Calculated properties

[HSE06 hybrid DFT] FeRu3Ga12 (space group Amm2, orthorhombic): mean distance from Ru to its 9 nearest neighbours = 2.543 Å
[HSE06 hybrid DFT] Fe3RuGa12 (space group Amm2, orthorhombic): mean distance from Ru to its 9 nearest neighbours = 2.522 Å